First-principles data

wet-etch step in which H$_3$PO$_4$ in water breaks the Zr-O bond of the ZrO$_2$ cluster model Zr(OH)$_3$-OZr(OH)$_3$, 2 additional explicit H₂O, etchant at 1 mol L⁻¹, path starting with binding of the new group at the metal center by LC-ωPBE-D3(BJ)/SMD//B3LYP-D4 (remark: this method missed its lab check; includes the metal's uptake of water; the metal may hold too few waters; forms with a further bridge, which can be much lower, were left out) -> Gibbs energy of the third intermediate relative to the separated reactants (with the bond whole and a new group other than water on the metal, 25 °C) -141.5 kJ/mol, Gibbs energy of the fourth transition state relative to the separated reactants (Zr-O breaks, 25 °C) -93.1 kJ/mol, Gibbs energy of the product complex relative to the separated reactants (25 °C) -95.3 kJ/mol
elementary step CH$_3$NC(CH$_3$)NCH$_2$* + * → CH$_3$NC(CH$_3$)NCH* + H* on Cu(111) by r2SCAN+rVV10//rev-vdW-DF2 (remark: not checked against measurements) -> reaction energy (each species adsorbed separately) 0.44 eV
4H-SiC, defect pair of a H interstitial and antisite Si on the C sublattice, quasi-cubic (k) C site, total magnetic moment 0 μB for q = +1 and 1 μB for q = 0, metastable configuration for q = 0 by DFT-HSE06 (remark: one charge is never the lowest (negative U); from an extrapolated curve; such barriers missed their lab check, and real ones can be far lower) -> classical capture barrier from the configuration-coordinate curves (electron capture at charge +1) 0.09 eV
hexagonal La$_2$O$_3$, clean (0001) surface, ordered monolayer of the thiol C4H10S (R-SH → RS* + H*, R = butyl, H* on a surface anion), 2.99 molecules/nm², 2 per cell by rev-vdW-DF2 (remark: this kind of calculation missed its lab check; includes a rearrangement of the surface) -> monolayer thickness (from the uncoated surface's top atom to the molecules', not counting H) 4.4 Å
homogeneous gas-phase protolytic reaction between Ni(CH$_2$CHCH$_2$)$_2$ and CH$_3$SH producing Ni(CH$_2$CHCH$_2$)(CH$_3$S) and CH$_3$CHCH$_2$ by ωB97X-D3(BJ) -> activation entropy at 298 K and 1 bar (from separated reactants, singlet path) -162.6 J/(mol K), zero-point contribution to the activation enthalpy (from separated reactants, singlet path) -2.3 kJ/mol
gas-phase protolysis TaH(NH2)2Cp2 + NH3 → Ta(NH2)3Cp2 + H2 by transition-state theory with Eckart tunneling on PBE0-D3(BJ)//ωB97X-D3(BJ) (remark: the same calculation in ωB97M-V missed its lab check on rates) -> log10 of the rate constant in cm³ molecule⁻¹ s⁻¹ (100 °C, high-pressure limit) -25.6, log10 of the rate constant in cm³ molecule⁻¹ s⁻¹ (200 °C, high-pressure limit) -23.0, log10 of the rate constant in cm³ molecule⁻¹ s⁻¹ (300 °C, high-pressure limit) -21.3, log10 of the rate constant in cm³ molecule⁻¹ s⁻¹ (400 °C, high-pressure limit) -20.1
near-interfacial O_i defect in an a-HfO$_2$/a-InGaZn$_4$O$_7$ stack, distance to interface 1 = 4.3 Å, in a-HfO$_2$, local coordination 2 Hf + 1 O at q = +2, 3 Hf at q = -2 by TASK (remark: one site in one model; a metastable level in HSE06; not converged with the cell's size; the same calculation in HSE06 missed its lab check) -> transition level above valence band of amorphous InGaZn4O7 (0/-1) 1.51 eV
aluminum interstitial in amorphous Ge$_2$As$_3$Se$_5$, q = +1 e, Fermi level in mid-gap, arithmetic mean over the global-minimum sites of the cells by DD-PBE0 on r2SCAN geometries (remark: not checked against measurements; a learned potential made the glass; the guest binds to a flaw of the glass in some cells) -> solution energy (against a free Al atom) -4.43 eV
single Zr adatom on uncoated RuAl(110) by transition-state theory on RPBE with rev-vdW-DF2's prefactor (remark: the same calculation in r2SCAN+rVV10 missed its lab check on barriers) -> rate per path of hopping in the second easiest direction (25 °C) 3.6e-07 s⁻¹, rate per path of hopping in the second easiest direction (100 °C) 0.0024 s⁻¹, rate per path of hopping in the second easiest direction (250 °C) 53 s⁻¹, rate per path of hopping in the second easiest direction (400 °C) 14000 s⁻¹
amorphous In-Ga-Zn oxide (In:Ga:Zn = 5:1:6), O atom (bonded to 2 In and 2 Zn; 3.59 Å from the defect) (the higher in coupling of 2 such) at interstitial H (charge -1; as a hydroxyl; nearest metals Zn at 2.3 Å, Zn at 2.4 Å, Zn at 2.5 Å, In at 2.5 Å and Zn at 2.8 Å) by LAK on r2SCAN geometries (remark: such values missed their lab check; a learned potential made the glass; it may ionize in a larger cell; metals trap two of the electrons, and in HSE06 such forms are almost never as stable as charge +1) -> quadrupole coupling C_Q of ¹⁷O 2.56 MHz
amorphous In-Ga oxide (In:Ga = 1:5), O atom (bonded to 3 Ga; 3.11 Å from the defect) at an O vacancy holding one H (charge -1; as H on metal; the missing O was bonded to 1 In and 2 Ga; nearest metals Ga at 1.3 Å, Ga at 2.0 Å, In at 2.2 Å, Ga at 3.5 Å and Ga at 3.6 Å) by LAK on r2SCAN geometries (remark: such values missed their lab check; a learned potential made the glass; metals trap two of the electrons, and in HSE06 such forms are almost never as stable as charge +1) -> quadrupole coupling C_Q of ¹⁷O 5.06 MHz
monoclinic HfO$_2$ (P2$_1$/c, no. 14), defect pair of substitutional Sn on the Hf site and substitutional N on the O site, charge 0, spin 1/2, on the O site with 3 Hf at a mean 2.08 Å, about C1 symmetry, nucleus: O with 3 Hf at 2.04 to 2.15 Å, 2.75 Å from the atom with the most spin by DD-PBE0 on HSE06 geometries (remark: this charge is never the stable one) -> isotropic ¹⁷O hyperfine coupling a -13.1 MHz, axial ¹⁷O hyperfine coupling b (A∥ = a + 2b) -6.26 MHz, quadrupole coupling eQVzz/h of ¹⁷O 0.96 MHz, net spin on the atom (in its Voronoi cell) 0.037 electrons
bixbyite In$_2$O$_3$ (Ia$\bar{3}$, no. 206), defect pair of substitutional Zn on the In site and substitutional Zn on the In site, charge -1, spin 1/2, on the In site with 6 O at a mean 2.18 Å and the In site with 6 O at a mean 2.19 Å, about C1 symmetry, nucleus: O with 3 In at 2.15 to 2.21 Å and 1 Zn at 2.25 Å, 2.53 Å from the atom with the most spin by DFT-HSE06 (remark: this charge is never the stable one) -> net p spin on the atom (in its PAW sphere) 0.161 electrons
a parallel bilayer of WSi2N4 in AbBcBbA BcCaCcB stacking, at -4% biaxial strain, sites lettered from the bottom, anions in capitals by optB86b-vdW (remark: not checked against measurements) -> calculated band gap 2.52 eV
zinc-blende SiGe (F-43m), interstitial Co, an ordered alloy, charge 0, spin 3/2, about Td symmetry, nucleus: Si with 4 Ge at 2.40 Å, 7.21 Å from the atom with the most spin, mean of 4 alike by DFT-HSE06 -> net spin on the atom (in its Voronoi cell) 0.003 electrons, net s spin on the atom (in its PAW sphere) 0.001 electrons
the product complex of the gas-phase abstraction Al(N(CH3)2)3 + O → Al(CH3NCH2)(N(CH3)2)2 + OH, triplet by PW6B95-D3(BJ)//ωB97X-D3(BJ) (remark: not checked against measurements) -> enthalpy at 298 K relative to the separated reactants -361.4 kJ/mol